When the (001) surface of Ti5Ir6Zn [Immm] (6.2 Å film) is calculated with r²SCAN+D3(BJ)-ATM, the density of states within about 0.2 eV of the Fermi level is 0.888 states/eV per atom.